Compound & System & Method & Remark & Binary-collision lower limit on the He ion energy needed for the threshold recoil [eV] & Binary-collision lower limit on the Ne ion energy needed for the threshold recoil [eV] & Binary-collision lower limit on the Ar ion energy needed for the threshold recoil [eV] & Binary-collision lower limit on the Kr ion energy needed for the threshold recoil [eV] & Binary-collision lower limit on the Xe ion energy needed for the threshold recoil [eV] & Minimum incident electron energy to transfer the threshold recoil energy [keV] \\
\hline
initially clean Cu(111) with 13.7 S atoms added per nm² & recoil ejection of S from the surface, momentum imparted along the outward normal to the topmost atom, S, held to the surface by 4 S-Cu bonds, 0.66 nm² surface cell at 0 K & r²SCAN molecular dynamics & this method missed its lab check on differences between elements' cohesive energies; from the kinematics of one elastic head-on hit from behind, so not a sputtering threshold & 18.5 & 7.69 & 7.39 & 9.11 & 11.6 & 97.3 \\
hydroxylated monoclinic-HfO2(-111) carrying 2.3 terminal and 2.3 bridging OH/nm² & recoil ejection of Hf from the surface, momentum imparted along the outward normal to Hf lying 2.28 Å below the uppermost atom and held to the surface by 6 Hf-O bonds, 1.31 nm² surface cell at 0 K & r²SCAN molecular dynamics & not checked against measurements; it probably comes clear as an ion, and the cost of making it neutral is counted; may be off, as the trajectory didn't conserve energy well; it passes close to another atom; a weaker kick sends it skimming sideways, and might free it in the end; from the kinematics of one elastic head-on hit from behind, so not a sputtering threshold & 251 & 59.0 & 36.0 & 24.7 & 22.0 & 921 \\
H-terminated Si(100)-(2×1) (initially one H per dimer atom) with 0.8 H atoms per nm² replaced by I & recoil ejection of I from the surface, PKA: outermost I with 1 I–Si bond to the surface, direction: outward normal, cell: 1.18 nm², temperature: 0 K & r²SCAN molecular dynamics & this method missed its lab check on differences between elements' cohesive energies; from the kinematics of one elastic head-on hit from behind, so not a sputtering threshold & 34.9 & 8.74 & 5.68 & 4.32 & 4.14 & 200 \\